Calculated properties

the reaction Al(acac)(CH3)* → Al(CH3)* + acac* on Al/Cu-terminated η2-CuAl(001) (axes b < c < a) (acac: acetylacetonate) was studied in optB88-vdW//rev-vdW-DF2 (remark: this method puts whole depositions too far uphill), where its reaction energy for separately adsorbed reactants and products equals 1.28 eV.